HfNi2Si2 in I4/mmm, tetragonal, antimony on the silicon site (Sb_Si), substituted fraction x = 1/10
functional: LDA
electronic density of states near the Fermi level (within about 0.4 eV): 0.492 states/eV per atom

Ti2VN3 in I4/mmm, tetragonal, cobalt on the vanadium site (Co_V), substituted fraction x = 1/5
functional: r²SCAN
ΔE_sub: 3.02 eV

γ-Y2Si2O7 in P21/c, (010) surface, 16.2 Å film
functional: PBEsol
VBM depth below vacuum: 6.58 eV

(010) Sr2Ge surface in Pnma, orthorhombic, film thickness 10.2 Å
functional: PBEsol
γ_surf: 0.65 J/m²

cubic Na3Bi, neutral missing bismuth atom (v_Bi), supercell of 32 atoms, under bismuth-rich conditions
functional: PBEsol
remark: doubtful
formation energy: 2.15 eV

(100) tetragonal KHF2 surface, film thickness 11.2 Å
functional: r²SCAN
film thickness (nucleus to nucleus): 9.889 angstrom
shortest interatomic distance d_min: 1.065 angstrom

(100) WMoN2 surface in Imm2, orthorhombic, film thickness 5.7 Å
functional: PBE
mean nearest-neighbour distance: 2.090 angstrom
film thickness (nucleus to nucleus): 4.144 angstrom
shortest interatomic distance d_min: 2.053 angstrom

In6Se5S in Cm, sheet, 1 layer
functional: HSE06@PBE
theoretical direct band gap: 2.439 eV

In3GaAl2As2Sb4 in Cm, monoclinic
functional: MACE-MPA-0 (machine-learned potential)
vL (polycrystal): 3.973 km/s
vt (polycrystal): 2.137 km/s
θD from the mean sound velocity: 226.9 K

Al4P2SbAs in Pm, monoclinic
functional: GFN1-xTB (tight binding)
mean atomic volume: 22.2 Å³/atom

Sn4S7Se in R3m, neutral F interstitial, 24-atom cell, from the pure elements
functional: PET-MAD-S 1.6 (machine-learned potential)
formation energy: -1.48 eV

(100) TeSe surface in C2, monoclinic, film thickness 22.3 Å
functional: PBE
VBM depth below vacuum: 5.19 eV

ScAlN2 in P4/mmm
functional: PET-MAD-S 1.6 (machine-learned potential)
mean atomic volume: 10.0 Å³/atom

(100) Si2CGe surface in Pmn21, orthorhombic, film thickness 4.9 Å
functional: PBEsol
electronic density of states near the Fermi level (within about 0.2 eV): 0.348 states/eV per atom

Pb3Si2GeC6 in P31m, trigonal
functional: r²SCAN
electron effective mass m*: 0.13 m_0

(11-20) ZrMoN2 surface in P-6m2, hexagonal, film thickness 6.0 Å
functional: LDA
work function φ: 3.49 eV

MgZn5S3Te3 in Pm
functional: PBEsol
theoretical widest band gap in the vicinity of the Fermi level: 0.759 eV
theoretical energy of the lowest unoccupied state relative to the highest occupied state: 0.759 eV

2H-TaSe2 in P63/mmc, hexagonal, neutral oxygen in an interstitial position (O_i), supercell of 24 atoms
functional: PBE+D3(BJ)
electronic density of states near the Fermi level (within about 0.4 eV): 0.474 states/eV per atom

In4AlP3As2 in R3m, C substituting for P (next to 3 Al and 1 In), 16.7% C
functional: PBEsol
remark: doubtful
net magnetic moment of the simulation cell (spin only): 0.282 μ_B
max. atomic spin moment ms: 0.157 μ_B

RhCo2 in Immm, (001) surface, 15.4 Å film
functional: PBEsol
mean nearest-neighbour distance: 2.480 angstrom
film thickness (nucleus to nucleus): 13.83 angstrom
shortest interatomic distance d_min: 2.447 angstrom

cubic Laves phase NbCr2
functional: PBEsol
a: 6.869 angstrom
experiment: a = 6.971 Å (MgCu2 type)

(110) Cs2SiF6 surface in Fm-3m, cubic, film thickness 12.5 Å
functional: PBE
conduction band minimum below the vacuum level: 1.31 eV

InS in P63/mmc, hexagonal, two-dimensional structure, 4-layer-thick film
functional: PBE0@PBE
theoretical VBM–CBM gap: 2.36 eV
experiment: bulk InS (β, orthorhombic, Pnnm): band gap 2.07 eV (indirect)

α-PtO2 in P63mc, hexagonal, two-dimensional structure, 3-layer-thick film
functional: PBE+D3(BJ)
remark: doubtful
VBM depth below vacuum: 6.91 eV